Computed values

LaCuGa [P-62m], (10-10) surface, 12.2 Å film by BEEF-vdW (remark: doubtful: it includes the strain energy of another functional's geometry) → surface energy 1.0 J/m^2
Hf₂WTiO₈ [Pm, monoclinic], Nb-for-Hf substitution (site 1 of 2), substitution level 1/4 by N12 (remark: doubtful: it includes the strain energy of another functional's geometry) → substitutional energy 3.0 eV
BeTlBr₃ [C2/m, monoclinic] by DFT (LDA) → electron effective mass 0.54 m_e
Ba4Nb2O9 [P63/m], Cs substituting for Ba (site 3 of 3), 1 in 8 by DFT (LDA) → net spin magnetisation per cell 1 μ_B, highest spin magnetic moment among all atomic sites 0.228 μ_B
Pb₃Nb₂O₈ [R3̄m, rhombohedral] by MACE-MPA-0 (machine-learned potential) → volume 17 Å³ per atom
TiVO3 [R3c] by DFT (r2SCAN) → calculated widest band gap in the vicinity of the Fermi level 0.486 eV, calculated E_LUMO − E_HOMO 0.486 eV
Zr₂PtPdGa₂ [P6̄m2, hexagonal], (112̄0) facet, film 4.5 angstroms in thickness by DFT (r2SCAN) → surface energy 1.7 J/m^2
Rb₂CuVS₄ [Fddd, orthorhombic], (010) facet, film 16.6 angstroms in thickness by hybrid DFT (HSE06) → average nearest-neighbor distance 2.453 Å, film thickness (nucleus to nucleus) 15.71 Å, min. internuclear distance 2.127 Å
Rb₂PdCl₃I [Amm2, orthorhombic], (110) facet, film 4.1 angstroms in thickness by hybrid DFT (HSE06) → ionization energy 6.5 eV
YAP (YAlO₃), Pb-for-Y substitution, substitution level 1/8 by DFT (PBEsol) → net spin magnetisation per cell 0.996 μ_B, highest spin magnetic moment among all atomic sites 0.186 μ_B
BaCu₄As₂ [R3̄m, rhombohedral], S-for-As substitution, substitution level 1/8 by r2SCAN+SOC → density of states within about 0.4 eV of the Fermi energy 0.243 states/eV per atom
Mg₃Pd₃Ga₂ [Cmcm, orthorhombic], (001) facet, film 6.5 angstroms in thickness by DFT (PBEsol) → surface energy 1.1 J/m^2
MgTiCu₄ [P4/mmm, tetragonal], neutral Cu vacancy (14-fold site), 24-site supercell by AM05 → density of states within about 0.4 eV of the Fermi energy 0.633 states/eV per atom, spin polarization near the Fermi level 2.99 %, highest spin magnetic moment among all atomic sites 0.179 μ_B
L12 NbRu₃, La-for-Nb substitution, substitution level 1/8 by DFT (r2SCAN) → a-axis length 3.901 Å, mean dopant-site bond length (CN = 12) 2.883 Å, volumetric strain based on volume per atom 2.321 %
Ti₃Ir₂CuGaAl₂ [Amm2, orthorhombic], (010) facet, film 18.6 angstroms in thickness by DFT (PBEsol) → density of states within about 0.2 eV of the Fermi energy 0.611 states/eV per atom
HfAuIn [P6̄m2, hexagonal], (112̄0) facet, film 11.7 angstroms in thickness by hybrid DFT (HSE06) → calculated bandgap 0.0 eV
ordered inverse spinel Mg₂TiO₄ by RS-DDH → calculated widest band gap in the vicinity of the Fermi level 5.864 eV, calculated E_LUMO − E_HOMO 5.864 eV
Sc3O [R-3c], Lu substituting for Sc, 1 in 24 by hybrid DFT (HSE06) → substitutional energy 0.3 eV
Zr₆SnBi₂ [P31m, trigonal], neutral Zr vacancy (4-fold site), pure-element reservoirs, 27-atom supercell by DFT (PBEsol) → formation energy E_f 0.7 eV
TaSi3Ge4 [P-43m] by DFT (LDA) → density of states within about 0.4 eV of the Fermi energy 0.507 states/eV per atom
IrCo2Ni2Al5 [P4mm] by DFT (r2SCAN) → formation energy from the elements -0.7 eV per atom
HfFe₄Ge₆ [I4̄2m, tetragonal], (001) facet, film 8.6 angstroms in thickness by PBEsol+DMFT → maximum long-time d-shell magnetic moment in the paramagnetic phase 0.870 μ_B, largest instantaneous d-shell magnetic moment 1.963 μ_B, effective mass enhancement 1.732
PdCu2Ag6 [Immm] by optB86b-vdW (remark: doubtful: it includes the strain energy of another functional's geometry) → formation energy from the elements 0.0 eV per atom
Hf₃C₂ [R3̄m, rhombohedral], (112̄0) facet, film 9.8 angstroms in thickness by DFT (r2SCAN) → density of states within about 0.2 eV of the Fermi energy 0.599 states/eV per atom
Sc2PbZrO6 [Pmn21] by BEEF-vdW → calculated widest band gap in the vicinity of the Fermi level 3.080 eV, calculated E_LUMO − E_HOMO 3.080 eV
Mg₅Y, (101) thin film, thickness ≈ 13 Å, indexed as {301} in the underlying tetragonal cell, Ag substituted for the outermost Mg by hybrid DFT (HSE06) → work function 3.7 eV
Ti₅TaIn₄ [P4/mmm, tetragonal] by DFT (PBEsol) (remark: without LO-TO splitting) → top zone-centre optical mode 244 cm-1
CaMg₂Pt₉ [R3̄m, rhombohedral], neutral Pt vacancy (12-fold site), pure-element reservoirs, 36-atom supercell by hybrid DFT (HSE06) (remark: doubtful: it includes the strain energy of another functional's geometry) → formation energy E_f 0.8 eV
Bi₃Se₄ [R3̄m, rhombohedral], Al-for-Bi substitution (site 2 of 2), substitution level 1/12 by vdW-DF2 → density of states within about 0.4 eV of the Fermi energy 0.429 states/eV per atom
Rh₄CoAl₅ [P4/mmm, tetragonal] by DFT (PBEsol) → net magnetic moment μ 0.0 Bohr magnetons per atom
diamond (C) by HISS → calculated bandgap 6.0 eV; vs lab value: band gap = 5.5 eV (diamond, bulk)
MnNi3Se4 [P-43m], S substituting for Se, 1 in 16 by DFT (PBEsol) (remark: doubtful: the average over energy may be far from the value at the Fermi level itself, and can even change the other way) → density of states within about 0.4 eV of the Fermi energy 0.643 states/eV per atom